First-principles data

optB88-vdW//r2SCAN+rVV10 gives the reaction Hf(NMe2)4 → C8H23HfN4* + H* (by C-H scission; Hf(NMe2)4 = tetrakis(dimethylamido)hafnium) at a full inhibitor layer of butyltrihydroxysilane (bound by Si(nBu)(OH)3 → SiC4H11O3* + ½ H2; 5.1 per nm²), less one molecule per cell, on clean Ru(0001) surface (surface cell area 1.57 nm²) (remark: not checked against measurements; from a constrained structure, not a true saddle; the reference layer relaxed to a lower form) a transition-state energy (relative to the separated reactants) of 1.91 eV, an activation barrier (from the adsorbed state) of 2.75 eV and a shift of the transition-state energy by the inhibitor (inhibited less uninhibited surface, each at its best site) of 4.64 eV. transition-state theory on optB88-vdW//r2SCAN+rVV10 gives the reaction Si2Cl6 → Si(SiCl3)Cl2* + Cl* at a full inhibitor layer of butanethiol (bound by BuSH → C4H9S* + ½ H2; 6.1 per nm²), less one molecule per cell, on clean W(110) surface (1.48 nm² surface unit cell, gas-phase pressure of 10 Pa) (remark: not checked against measurements; from a constrained structure, not a true saddle; other bonds change too; the product can fall back, so it assumes a further step that takes 1 s; the reference layer relaxed to a lower form; the top may be a constrained point on the way into the layer; with estimated vibrations) a log10 of the net rate per site in s⁻¹, ignoring competing reactions (250 °C) of -13.3, a log10 of the net rate per site in s⁻¹, ignoring competing reactions (400 °C) of -13.6 and a log10 of the net rate per site in s⁻¹, ignoring competing reactions (550 °C) of -13.7.